LAK on r2SCAN geometries run on heavily Be-doped 4H-SiC (P6_3mc) with 6.25% substitution on the Si sublattice (3.0×10²¹ cm⁻³), periodic array of neutral dopants, site beside 4 C (hexagonal), at the undoped r2SCAN lattice, site symmetry 3m, no spin-orbit coupling (remark: not checked against measurements; another form is close in energy, and other methods may prefer it; its carriers are neither clearly free nor bound) finished: shift due to doping of the lowest-lying minority-spin state of the split conduction band minimum (CBM) = 0.151 eV, minority-spin CB edge spectral weight in the lowest split component = 67 %, minority-spin CB edge shift (doped − undoped), second-lowest split level = 0.475 eV, spectral weight of the second-lowest minority-spin level derived from the conduction-band edge = 23 %, doping-induced shift of the third-lowest level into which the conduction band edge splits, minority spin = 0.624 eV, spectral weight of the third-lowest component of the split conduction band edge, spin minority = 8 %
r²SCAN run on heavily Be-doped 4H-SiC (P6_3mc) with 2.78% substitution on the Si sublattice (1.3×10²¹ cm⁻³), periodic array of neutral dopants, site beside 4 C (hexagonal), at the undoped r2SCAN lattice, site symmetry 3m, no spin-orbit coupling (remark: not checked against measurements; another form is close in energy, and other methods may prefer it) finished: shift due to doping of the lowest-lying minority-spin state of the split conduction band minimum (CBM) = 0.100 eV, minority-spin CB edge spectral weight in the lowest split component = 82 %, minority-spin CB edge shift (doped − undoped), second-lowest split level = 0.329 eV, spectral weight of the second-lowest minority-spin level derived from the conduction-band edge = 17 %
LAK on r2SCAN+rVV10 geometries run on bromine-doped 2H-WSe2 (P63/mmc) at a doping level of 3.2×10²⁰ atoms/cm³ (1% Se-site substitution), bulk layered crystal, periodic array of neutral dopants, at the undoped r2SCAN+rVV10 lattice, no spin-orbit coupling (remark: not checked against measurements) finished: energy shift on doping of the lowest component of the split conduction band minimum = -0.064 eV, spectral weight of the lowest level of the split conduction band edge = 76 %, shift of the second-lowest split CBM level upon doping = 0.006 eV, spectral weight (split conduction band edge, 2nd-lowest level) = 14 %
r²SCAN run on GaAlAs2 (P-4m2) with a substitutional S concentration of 6.8×10²⁰/cm³ (3.12% of As lattice sites), ordered alloy, periodic array of neutral dopants, at the undoped r2SCAN lattice, no spin-orbit coupling (remark: not checked against measurements) finished: energy shift on doping of the lowest component of the split conduction band minimum = -0.204 eV, spectral weight of the lowest level of the split conduction band edge = 31 %, shift of the second-lowest split CBM level upon doping = -0.043 eV, spectral weight (split conduction band edge, 2nd-lowest level) = 49 %, shift of the third-lowest component of the split CBM relative to the undoped CBM = 0.039 eV, spectral weight of the third-lowest CBM-derived level = 17 %
LAK on r2SCAN geometries run on AlP (F-43m) with S on 6.25% of the P sites (1.5×10²¹ cm⁻³), periodic array of neutral dopants, at the undoped r2SCAN lattice, no spin-orbit coupling (remark: not checked against measurements) finished: energy shift on doping of the lowest component of the split conduction band minimum = -0.195 eV, spectral weight of the lowest level of the split conduction band edge = 32 %, shift of the second-lowest split CBM level upon doping = 0.003 eV, spectral weight (split conduction band edge, 2nd-lowest level) = 67 %
r²SCAN run on InP (F-43m) with Pb replacing 3.12% of the In atoms (6.1×10²⁰ cm⁻³), periodic array of neutral dopants, at the undoped r2SCAN+rVV10 lattice, no spin-orbit coupling (remark: not checked against measurements; its carriers are neither clearly free nor bound; the conduction band edge is ill-defined) finished: doping-induced shift of the lowest sublevel of the split conduction band edge (majority spin) = -0.467 eV, spectral weight of the lowest sublevel of the split conduction band edge (majority spin) = 39 %, energy shift upon doping of the second-lowest majority-spin level of the split conduction band minimum = 0.157 eV, spectral weight of the second-lowest CBM-derived level (majority spin) = 59 %